We ran AM05 on AgInSn2 (No. 123) (shear strain of +6.75% between the [100] and [001] directions) (remark: without LO-TO splitting) and found that its ω_max(Γ) is 124 cm⁻¹. We ran r²SCAN on PdSbAs (No. 31) ((001) plane strained biaxially by +1.6%, remaining dimensions unchanged) (remark: without LO-TO splitting) and found that its ω_max(Γ) is 212 cm⁻¹. When Ge3C (P-3m1) is calculated with GGA-PBEsol (remark: without LO-TO splitting), the ω_max(Γ) is 619 cm⁻¹. When Zr2N (No. 141) ((001) plane strained biaxially by +4.5%, remaining dimensions unchanged) is calculated with HSE (remark: without LO-TO splitting), the ω_max(Γ) is 519 cm⁻¹.